Simulation summary

CrMoY2C3 [Cm, monoclinic] / r2SCAN meta-GGA / density of electronic states at ε_F 0.41 per eV per atom
ZnAg4Mg2Y [R-3m, rhombohedral] / r2SCAN meta-GGA / density of electronic states at ε_F 0.43 per eV per atom
ZnZr3S [Cmcm, orthorhombic] / r2SCAN meta-GGA / density of electronic states at ε_F 0.86 per eV per atom
Au4Ca5Ge [P4/mmm, tetragonal] / r2SCAN meta-GGA / density of electronic states at ε_F 0.56 per eV per atom
Au3NiLa3 [Imm2, orthorhombic] / r2SCAN meta-GGA / density of electronic states at ε_F 0.69 per eV per atom
AgCu5BaP2 [P4/mmm, tetragonal] / r2SCAN meta-GGA / density of electronic states at ε_F 0.21 per eV per atom
Ba2Ag3InSb4 [P-4m2] / r2SCAN+rVV10 / density of electronic states at ε_F 0.22 per eV per atom
ScCoIrGa [F-43m] / r2SCAN meta-GGA / density of electronic states at ε_F 0.28 per eV per atom
Ga5Ni4La2 [Fmmm, orthorhombic] / r2SCAN meta-GGA / density of electronic states at ε_F 0.43 per eV per atom
NiB4 [Cm, monoclinic] / r2SCAN meta-GGA / density of electronic states at ε_F 0.19 per eV per atom
Bi2PdBa2 [C2/m, monoclinic] / r2SCAN+rVV10 / density of electronic states at ε_F 0.47 per eV per atom
Ga5Ag5Mg2 [C2/m, monoclinic] / r2SCAN meta-GGA / density of electronic states at ε_F 0.32 per eV per atom